InYBa₂Se₅(010) (Cmc2₁), top layer Se, then InSe, from the bulk band edges
functional: r2SCAN+rVV10
electron affinity: 4.5 eV